{"formula": "Na6AsPO8", "sg": "P23", "case": "at 5 GPa", "xc": "PBE", "remark": "doubtful: the cell isn't fully relaxed", "hole mass (harmonic mean over directions) [m_e]": 4.369}
{"formula": "Mg3CdZn2O6", "sg": "P3m1", "case": "+1% uniaxial strain along [11-20], other dimensions held", "xc": "PBE", "hole mass (harmonic mean over directions) [m_e]": 0.828, "energy relative to the unstrained cell [meV/atom]": 0.556, "uniaxial stress, positive in tension [GPa]": 1.651}
{"formula": "CrAl3O6", "sg": "R3", "case": "at 3 GPa", "xc": "SCAN", "remark": "doubtful", "hole mass (harmonic mean over directions) [m_e]": 4.956}
{"formula": "ZrGeSi2O8", "sg": "C2/m", "case": "at 6 GPa", "xc": "MS2", "hole mass (harmonic mean over directions) [m_e]": 1.477}
{"formula": "Ba2SrTi3O9", "sg": "P3m1", "xc": "PBE", "hole mass (harmonic mean over directions) [m_e]": 1.419}
{"formula": "LiC", "sg": "Immm", "case": "-1.5% biaxial strain in the (100) plane", "xc": "PBEsol", "hole mass (harmonic mean over directions) [m_e]": 1.756, "energy relative to the unstrained cell [meV/atom]": 2.277, "mean in-plane stress, positive in tension [GPa]": -2.194}
{"formula": "LaTeCl", "sg": "P6_3mc", "xc": "PBE+D3(BJ)", "hole mass (harmonic mean over directions) [m_e]": 1.552, "shear modulus (Hill average) [GPa]": 17.02, "Young's modulus (Hill average) [GPa]": 45.15, "elastic constant C11 [GPa]": 61.51, "elastic constant C12 [GPa]": 31.97}
{"formula": "Ba2TiSnO6", "sg": "P4/mmm", "case": "+4.5% uniaxial strain along [110]", "xc": "PBE", "hole mass (harmonic mean over directions) [m_e]": 1.154}